Si substitutional at the Se site of freestanding single-layer 1T-ZrSe2 by HSE06 (remark: a shallow level, mostly set by the cell's size; depends on the cell's size; such values missed their lab check) -> (+2/+1) thermodynamic transition level above the valence band edge 0.76 eV, (+2/+1) thermodynamic transition level below the conduction band edge 0.44 eV, (+2/+1) charge transition level relative to the vacuum level -5.42 eV
α-quartz silica (space group P3221, no. 154), carbon incorporated on the oxygen sublattice complexed with a potassium interstitial defect, spin state with total moment 0 μB for defect charge +3 and 1 μB for defect charge +2 by HSE06 (remark: it has rearranged away from the named sites; the same atoms are lower as another defect; the pair isn't bound at some charges; an unsure charge correction) -> (+3/+2) thermodynamic transition level above the valence band edge 0.93 eV, (+3/+2) thermodynamic transition level below the conduction band edge 6.89 eV